[PET-OMat-S (machine-learned potential)] Rb2PbCl4 (C2/m) (remark: doubtful: it relaxed to a cell whose proportions differ from the given one's by over 8%): arithmetic mean of the Voigt and Reuss shear moduli = 6.80 GPa, isotropic Young's modulus in the Voigt–Reuss–Hill (VRH) scheme = 17.42 GPa, Hill-averaged Poisson ratio = 0.281, polycrystalline longitudinal sound velocity = 2.528 km s⁻¹, transverse wave speed cT in a polycrystalline solid = 1.395 km s⁻¹, Debye temperature from elastic constants = 141.1 K
[PET-OMat-S (machine-learned potential)] Ru6Rh4CuNi (P3m1): arithmetic mean of the Voigt and Reuss shear moduli = 117.7 GPa, isotropic Young's modulus in the Voigt–Reuss–Hill (VRH) scheme = 304.9 GPa, elastic modulus C11 = 444.2 GPa, elastic modulus C12 = 158.6 GPa, elastic modulus C13 = 147.5 GPa, elastic modulus C33 = 437.2 GPa
[PET-OMat-S (machine-learned potential)] ErFeGa5 (P4/mmm): arithmetic mean of the Voigt and Reuss shear moduli = 53.44 GPa, isotropic Young's modulus in the Voigt–Reuss–Hill (VRH) scheme = 132.6 GPa, elastic modulus C11 = 156.2 GPa, elastic modulus C12 = 37.49 GPa, elastic modulus C13 = 54.11 GPa, elastic modulus C33 = 163.5 GPa
[PET-MAD-S 1.6 (machine-learned potential)] V4WC4P (R-3m): arithmetic mean of the Voigt and Reuss shear moduli = 141.8 GPa, isotropic Young's modulus in the Voigt–Reuss–Hill (VRH) scheme = 358.8 GPa, elastic modulus C11 = 437.0 GPa, elastic modulus C12 = 157.6 GPa, elastic modulus C13 = 173.4 GPa, elastic modulus C33 = 410.5 GPa
[rev-vdW-DF2] P2Te3 (P-3m1), keeping the As2Te3 lattice (remark: doubtful: it relaxed to a cell whose proportions differ from the given one's by over 8%): arithmetic mean of the Voigt and Reuss shear moduli = 11.96 GPa, isotropic Young's modulus in the Voigt–Reuss–Hill (VRH) scheme = 27.96 GPa, Hill-averaged Poisson ratio = 0.169
[PBEsol] BiSO (I4/mmm): arithmetic mean of the Voigt and Reuss shear moduli = 17.95 GPa, isotropic Young's modulus in the Voigt–Reuss–Hill (VRH) scheme = 50.12 GPa, elastic modulus C11 = 147.5 GPa, elastic modulus C12 = 87.00 GPa, elastic modulus C13 = 39.85 GPa
[MACE-MPA-0 (machine-learned potential)] RuO2 (P42/mnm): arithmetic mean of the Voigt and Reuss shear moduli = 71.18 GPa, isotropic Young's modulus in the Voigt–Reuss–Hill (VRH) scheme = 193.3 GPa, elastic modulus C11 = 261.3 GPa, elastic modulus C12 = 187.9 GPa, elastic modulus C13 = 203.8 GPa, elastic modulus C33 = 368.5 GPa
[SevenNet-l3i5 (machine-learned potential)] Lu5Se4O (I4/mmm): arithmetic mean of the Voigt and Reuss shear moduli = 28.82 GPa, isotropic Young's modulus in the Voigt–Reuss–Hill (VRH) scheme = 76.23 GPa, elastic modulus C11 = 104.2 GPa, elastic modulus C12 = 63.40 GPa, elastic modulus C13 = 50.23 GPa, elastic modulus C33 = 108.2 GPa
[MACE-MPA-0 (machine-learned potential)] Zn2PtSn (Cmc21): arithmetic mean of the Voigt and Reuss shear moduli = 10.20 GPa, isotropic Young's modulus in the Voigt–Reuss–Hill (VRH) scheme = 29.37 GPa, Hill-averaged Poisson ratio = 0.440, polycrystalline longitudinal sound velocity = 3.070 km s⁻¹, transverse wave speed cT in a polycrystalline solid = 1.008 km s⁻¹, Debye temperature from elastic constants = 129.4 K
[MACE-MPA-0 (machine-learned potential)] Pt4Cu3AgSb8 (P-3m1): arithmetic mean of the Voigt and Reuss shear moduli = 26.32 GPa, isotropic Young's modulus in the Voigt–Reuss–Hill (VRH) scheme = 71.58 GPa, elastic modulus C11 = 121.6 GPa, elastic modulus C12 = 70.60 GPa, elastic modulus C13 = 59.51 GPa, elastic modulus C33 = 143.0 GPa
[PET-OMat-S (machine-learned potential)] NiAg2Cu4 (R3m): arithmetic mean of the Voigt and Reuss shear moduli = 39.30 GPa, isotropic Young's modulus in the Voigt–Reuss–Hill (VRH) scheme = 106.9 GPa, elastic modulus C11 = 200.7 GPa, elastic modulus C12 = 104.0 GPa, elastic modulus C13 = 83.27 GPa, elastic modulus C33 = 203.9 GPa
[PET-OMat-S (machine-learned potential)] CoAu3 (Pm-3m), keeping the CoPt3 lattice: arithmetic mean of the Voigt and Reuss shear moduli = 45.90 GPa, isotropic Young's modulus in the Voigt–Reuss–Hill (VRH) scheme = 129.5 GPa, elastic modulus C11 = 271.5 GPa, elastic modulus C12 = 227.1 GPa, elastic modulus C44 = 74.35 GPa, Hill-averaged Poisson ratio = 0.411
[LDA] Cd6S2Se3Te (Cm): arithmetic mean of the Voigt and Reuss shear moduli = 16.12 GPa, isotropic Young's modulus in the Voigt–Reuss–Hill (VRH) scheme = 44.12 GPa, Hill-averaged Poisson ratio = 0.368, polycrystalline longitudinal sound velocity = 3.725 km s⁻¹, transverse wave speed cT in a polycrystalline solid = 1.701 km s⁻¹
[PBEsol] Ba2AuO2F (R-3m): arithmetic mean of the Voigt and Reuss shear moduli = 11.01 GPa, isotropic Young's modulus in the Voigt–Reuss–Hill (VRH) scheme = 30.65 GPa, elastic modulus C11 = 79.61 GPa, elastic modulus C12 = 56.74 GPa, elastic modulus C13 = 38.58 GPa
[PBEsol] CaSb4 (P21/c): arithmetic mean of the Voigt and Reuss shear moduli = 8.26 GPa, isotropic Young's modulus in the Voigt–Reuss–Hill (VRH) scheme = 22.46 GPa, Hill-averaged Poisson ratio = 0.360, polycrystalline longitudinal sound velocity = 2.743 km s⁻¹, transverse wave speed cT in a polycrystalline solid = 1.284 km s⁻¹
[SevenNet-l3i5 (machine-learned potential)] Ba2ScS4 (I4/mmm): arithmetic mean of the Voigt and Reuss shear moduli = 17.54 GPa, isotropic Young's modulus in the Voigt–Reuss–Hill (VRH) scheme = 46.94 GPa, elastic modulus C11 = 88.03 GPa, elastic modulus C12 = 22.28 GPa, elastic modulus C13 = 30.14 GPa, elastic modulus C33 = 95.62 GPa
[PET-MAD-S 1.6 (machine-learned potential)] KAuCdS2 (P2/c), keeping the KAuCdSe2 lattice: arithmetic mean of the Voigt and Reuss shear moduli = 6.74 GPa, isotropic Young's modulus in the Voigt–Reuss–Hill (VRH) scheme = 17.45 GPa, Hill-averaged Poisson ratio = 0.295, polycrystalline longitudinal sound velocity = 2.209 km s⁻¹, transverse wave speed cT in a polycrystalline solid = 1.190 km s⁻¹, Debye temperature from elastic constants = 129.0 K
[PET-OMat-S (machine-learned potential)] KNa4I5 (Immm): arithmetic mean of the Voigt and Reuss shear moduli = 7.46 GPa, isotropic Young's modulus in the Voigt–Reuss–Hill (VRH) scheme = 18.91 GPa, Hill-averaged Poisson ratio = 0.267, polycrystalline longitudinal sound velocity = 2.620 km s⁻¹, transverse wave speed cT in a polycrystalline solid = 1.478 km s⁻¹, Debye temperature from elastic constants = 146.6 K
[MACE-MPA-0 (machine-learned potential)] InAlO3 (R3c), keeping the BiAlO3 lattice: arithmetic mean of the Voigt and Reuss shear moduli = 62.82 GPa, isotropic Young's modulus in the Voigt–Reuss–Hill (VRH) scheme = 157.3 GPa, elastic modulus C11 = 232.2 GPa, elastic modulus C12 = 91.01 GPa, elastic modulus C13 = 35.83 GPa, elastic modulus C33 = 183.5 GPa
[rVV10] C6H12CuN2O8 (P-1): arithmetic mean of the Voigt and Reuss shear moduli = 8.44 GPa, isotropic Young's modulus in the Voigt–Reuss–Hill (VRH) scheme = 22.11 GPa, max. atomic spin moment ms = 0.615 Bohr magnetons, Hill-averaged Poisson ratio = 0.310
[PET-OMAD-S (machine-learned potential)] LiBa2AuAs2 (P-6m2): arithmetic mean of the Voigt and Reuss shear moduli = 29.04 GPa, isotropic Young's modulus in the Voigt–Reuss–Hill (VRH) scheme = 72.02 GPa, elastic modulus C11 = 97.29 GPa, elastic modulus C12 = 28.50 GPa, elastic modulus C13 = 27.52 GPa, elastic modulus C33 = 62.67 GPa
[PBEsol] AuCuS (Cmcm): arithmetic mean of the Voigt and Reuss shear moduli = 21.64 GPa, isotropic Young's modulus in the Voigt–Reuss–Hill (VRH) scheme = 58.78 GPa, Hill-averaged Poisson ratio = 0.358, polycrystalline longitudinal sound velocity = 3.288 km s⁻¹, transverse wave speed cT in a polycrystalline solid = 1.546 km s⁻¹, Debye temperature from elastic constants = 198.1 K
[PET-OMat-S (machine-learned potential)] Co3PtCu3 (Imm2): arithmetic mean of the Voigt and Reuss shear moduli = 60.67 GPa, isotropic Young's modulus in the Voigt–Reuss–Hill (VRH) scheme = 163.1 GPa, Hill-averaged Poisson ratio = 0.344, polycrystalline longitudinal sound velocity = 4.803 km s⁻¹, transverse wave speed cT in a polycrystalline solid = 2.343 km s⁻¹, Debye temperature from elastic constants = 341.6 K
[PET-OMAD-S+D3(BJ) (machine-learned potential)] GeBiSe3 (R-3): arithmetic mean of the Voigt and Reuss shear moduli = 18.64 GPa, isotropic Young's modulus in the Voigt–Reuss–Hill (VRH) scheme = 47.94 GPa, elastic modulus C11 = 69.91 GPa, elastic modulus C12 = 23.75 GPa, elastic modulus C13 = 25.00 GPa, elastic modulus C33 = 51.31 GPa
[PET-OMat-S (machine-learned potential)] Hg6S2SeTe3 (P3m1): arithmetic mean of the Voigt and Reuss shear moduli = 13.19 GPa, isotropic Young's modulus in the Voigt–Reuss–Hill (VRH) scheme = 35.46 GPa, elastic modulus C11 = 60.11 GPa, elastic modulus C12 = 27.54 GPa, elastic modulus C13 = 24.74 GPa, elastic modulus C33 = 67.26 GPa
[PET-OMat-S (machine-learned potential)] ErPdAs2 (P4/nmm) (remark: not the ground state): arithmetic mean of the Voigt and Reuss shear moduli = 40.73 GPa, isotropic Young's modulus in the Voigt–Reuss–Hill (VRH) scheme = 106.4 GPa, elastic modulus C11 = 135.7 GPa, elastic modulus C12 = 65.34 GPa, elastic modulus C13 = 74.92 GPa, elastic modulus C33 = 124.6 GPa
[PET-OMat-S (machine-learned potential)] LiScPdGe (P4222): arithmetic mean of the Voigt and Reuss shear moduli = 30.48 GPa, isotropic Young's modulus in the Voigt–Reuss–Hill (VRH) scheme = 81.35 GPa, highest Γ-point phonon frequency of the simulation cell = 407.0 cm⁻¹, E − E(F-43m ordering) = 264.5 meV/atom, Hill-averaged Poisson ratio = 0.334, polycrystalline longitudinal sound velocity = 4.610 km s⁻¹
[PBEsol] Sr3ZrTi2O9 (P-3m1): arithmetic mean of the Voigt and Reuss shear moduli = 104.9 GPa, isotropic Young's modulus in the Voigt–Reuss–Hill (VRH) scheme = 262.4 GPa, elastic modulus C11 = 312.2 GPa, elastic modulus C12 = 105.8 GPa, elastic modulus C13 = 112.6 GPa
[PET-MAD-S 1.6 (machine-learned potential)] Ag5Cu3 (P4/mmm): arithmetic mean of the Voigt and Reuss shear moduli = 32.50 GPa, isotropic Young's modulus in the Voigt–Reuss–Hill (VRH) scheme = 87.85 GPa, elastic modulus C11 = 140.5 GPa, elastic modulus C12 = 64.61 GPa, elastic modulus C13 = 91.42 GPa, elastic modulus C33 = 110.7 GPa
[r2SCAN] Ag2CaCl4 (C2/m): arithmetic mean of the Voigt and Reuss shear moduli = 7.14 GPa, isotropic Young's modulus in the Voigt–Reuss–Hill (VRH) scheme = 19.58 GPa, Hill-averaged Poisson ratio = 0.371, polycrystalline longitudinal sound velocity = 3.089 km s⁻¹, transverse wave speed cT in a polycrystalline solid = 1.399 km s⁻¹
[PET-OMat-S (machine-learned potential)] L21 MnPd2Sn: arithmetic mean of the Voigt and Reuss shear moduli = 23.29 GPa, isotropic Young's modulus in the Voigt–Reuss–Hill (VRH) scheme = 65.66 GPa, elastic modulus C11 = 124.5 GPa, elastic modulus C12 = 119.3 GPa, elastic modulus C44 = 65.56 GPa, Hill-averaged Poisson ratio = 0.410
[SevenNet-l3i5 (machine-learned potential)] Mn4GaZn (Cmmm): arithmetic mean of the Voigt and Reuss shear moduli = 39.82 GPa, isotropic Young's modulus in the Voigt–Reuss–Hill (VRH) scheme = 108.8 GPa, Hill-averaged Poisson ratio = 0.367, polycrystalline longitudinal sound velocity = 4.820 km s⁻¹, transverse wave speed cT in a polycrystalline solid = 2.212 km s⁻¹, Debye temperature from elastic constants = 323.5 K